{"compound": "Ta4Pd", "space_group": "I4/m", "method": "HSE06", "enthalpy of formation [eV atom⁻¹]": -0.15}
{"compound": "Cd4PbTe5", "space_group": "R-3m", "method": "SevenNet-l3i5 (machine-learned potential)", "enthalpy of formation [eV atom⁻¹]": -0.32}
{"compound": "TiTaGe2Si2", "space_group": "F222", "method": "LDA", "enthalpy of formation [eV atom⁻¹]": -0.49}
{"compound": "PbIn2O4", "space_group": "Fd-3m", "method": "r²SCAN+D3(BJ)", "remark": "doubtful: it includes the strain energy of another functional's geometry", "enthalpy of formation [eV atom⁻¹]": -1.69}
{"compound": "VZr3Se5Te3", "space_group": "P3m1", "method": "rVV10", "enthalpy of formation [eV atom⁻¹]": -0.96}
{"compound": "Ge4STe3", "space_group": "R3m", "method": "OFR2", "enthalpy of formation [eV atom⁻¹]": -0.08}
{"compound": "KAuSe", "space_group": "P4/nmm", "method": "WC", "remark": "doubtful: it includes the strain energy of another functional's geometry", "enthalpy of formation [eV atom⁻¹]": -0.54}
{"compound": "Ga2Sb4N3P3", "space_group": "P3m1", "method": "GAM", "enthalpy of formation [eV atom⁻¹]": 0.38}
{"compound": "BiSbOS2", "space_group": "P4/nmm", "method": "rev-vdW-DF2", "enthalpy of formation [eV atom⁻¹]": -0.79}
{"compound": "MgZn3S2Se2", "space_group": "R3m", "method": "r2SCAN", "enthalpy of formation [eV atom⁻¹]": -1.04}
{"compound": "GePb8C3", "space_group": "P3m1", "method": "LDA", "remark": "doubtful: it includes the strain energy of another functional's geometry", "enthalpy of formation [eV atom⁻¹]": 0.89}
{"compound": "TaNb2W3Al2", "space_group": "C2", "method": "r2SCAN", "enthalpy of formation [eV atom⁻¹]": -0.15}